First-principles data

Task: estimate the RPBE result for cubic Si (silicon) (Fd-3m) ((111)[11-2] shear loading, all other σij = 0) (remark: the same calculation in r2SCAN missed its lab check).
Answer: ideal shear strength (first peak of the true stress) 7.80 GPa

Q: What does CCSD(T)//ωB97X-D3(BJ) give for the gas-phase ion-pair formation e⁻ + RuMeF2 → RuF2⁻ + CH3⁺ + e⁻ (remark: not checked against measurements)?
A: The thermochemical threshold energy at 0 K is 9.79 eV.